When S on Si's site next to interstitial C in diamond cubic Si (Fd-3m) (charge +1, spin 1/2, about Cs symmetry, nucleus: S with 1 C at 1.74 Å and 2 Si at 2.26 Å, part of the defect, 1.74 Å from the atom with the most spin) is calculated with r2SCAN on HSE06 geometries, the ³³S nuclear quadrupole coupling constant is 29.0 MHz and the spin density integrated over the atom's Voronoi cell is 0.008 electrons.